r²SCAN run on Zr4Os2N in Fd-3m, (211) surface finished: surface energy σ = 2.3 J m-2
r²SCAN run on Dy2Hg3(20-1) surface in P21/m finished: surface energy σ = 0.9 J m-2
r²SCAN run on Ca2Ga2O5(111) surface in Pbca finished: surface energy σ = 1.2 J m-2
r²SCAN run on ZnInAlTe4(100) surface in I-4 finished: surface energy σ = 0.4 J m-2
GGA-PBEsol run on InGa2AlO6 in C2/c, (22-1) surface finished: surface energy σ = 1.1 J m-2
r²SCAN run on ScNi4P2(311) surface in P42/mnm, non-spin-polarized finished: surface energy σ = 1.9 J m-2
r²SCAN run on Tb7Cu2Te2(013) surface in Imm2 finished: surface energy σ = 0.9 J m-2
r²SCAN run on Ti5Si3N(10-11) surface in P63/mcm finished: surface energy σ = 2.2 J m-2
r²SCAN run on Th3UN6(12-32) surface in R-3 finished: surface energy σ = 1.3 J m-2
r²SCAN run on ordered CaTe0.25S0.75(210) surface in Pm-3m finished: surface energy σ = 0.6 J m-2
r²SCAN run on Pt5ZnAl2(110) surface in Cmmm finished: surface energy σ = 1.9 J m-2
r²SCAN+rVV10 run on ZrNbO4 in C2/m, (110) surface finished: surface energy σ = 1.1 J m-2
r²SCAN run on Au4Se5S in Pmmn, (121) surface (remark: perhaps lowered by a distortion) finished: surface energy σ = 0.1 J m-2
r²SCAN run on Si (silicon), (211)-oriented surface finished: surface energy σ = 1.7 J m-2 [experiment: Si (Fd-3m): surface energy 1.23 J/m² ({111} implied)]
r²SCAN+rVV10 run on Hg3TeSe2 in Cc, (22-1) surface finished: surface energy σ = 0.3 J m-2
r²SCAN run on HfTa3Si2(010) surface in Fmm2 finished: surface energy σ = 2.9 J m-2
r²SCAN run on Cs2CdSnTe4(110) surface in I-42m finished: surface energy σ = 0.2 J m-2
r²SCAN run on RuBe4(021) surface in Cmcm finished: surface energy σ = 2.4 J m-2
r²SCAN run on antiperovskite Ti3InC(310) surface in Pm-3m finished: surface energy σ = 2.4 J m-2
r²SCAN+rVV10 run on (H3O)2TiF6(10-10) surface in P321 finished: surface energy σ = 0.0 J m-2
r²SCAN+rVV10 run on La2MgTiO6 (lanthanum magnesium titanate) in P21/c, (112)-oriented surface (remark: perhaps lowered by a distortion) finished: surface energy σ = 1.4 J m-2
r²SCAN run on Hf3SiO8(103) surface in I-42m finished: surface energy σ = 1.6 J m-2
r²SCAN run on CuSiAsS(01-18) surface in R3m (remark: may be polar) finished: surface energy σ = 0.7 J m-2
r²SCAN run on TmAgTe2 in P-3m1, (10-13) surface finished: surface energy σ = 0.4 J m-2
r²SCAN+rVV10 run on CaY2Ge4O12(110) surface in Cmme (remark: may be polar) finished: surface energy σ = 1.6 J m-2
r²SCAN+rVV10 run on Na5AsSe4Br2 in Amm2, (120) surface finished: surface energy σ = 0.3 J m-2
r²SCAN run on BaSr2Ga4 in Immm, (001) surface finished: surface energy σ = 0.4 J m-2
GGA-PBEsol run on ZrRhCu in Cmcm, (010) surface finished: surface energy σ = 1.9 J m-2
r²SCAN run on TiV4W(111) surface in F-43m finished: surface energy σ = 2.7 J m-2
r²SCAN+rVV10 run on Cu2Al2Te3S in C2, (110) surface finished: surface energy σ = 0.5 J m-2
r²SCAN+rVV10 run on In5Te(20-1) surface in Cm finished: surface energy σ = 0.4 J m-2
r²SCAN run on Sm2Ti2O7 (samarium dititanate) in Fd-3m, (331)-oriented surface finished: surface energy σ = 1.2 J m-2